Simulation summary

| compound | space group | system | theory | E(ε) − E(0) [meV per atom] | uniaxial stress (tension positive) [GPa] |
|---|---|---|---|---|---|
| ordered Sc0.25Ga0.25Al0.5N | P3m1, #156 | uniaxial [0001] strain of -1.5%, laterally clamped | DFT (r2SCAN) | 2.805 | -4.837 |